Ni2Pd4Zn [C2/m]; r²SCAN; formation energy: -0.14 eV/atom
Sr2BiPtO6 [C2/m]; r²SCAN; formation energy: -1.80 eV/atom
Rb2KScBr6 [C2/m]; r2SCAN+rVV10; formation energy: -2.00 eV/atom
YCu3Ga4 [P4/mmm]; r²SCAN; formation energy: -0.32 eV/atom
Rb3Tl3AgCl8 [C2/m]; r2SCAN+rVV10; formation energy: -1.47 eV/atom
C7H5BrN2S [P-1]; r2SCAN+rVV10; formation energy: 0.09 eV/atom
Rb2UPuSe4 [P2/m]; r2SCAN+rVV10; formation energy: -1.73 eV/atom
ScCrGe2 [Pbam]; r²SCAN; formation energy: -0.51 eV/atom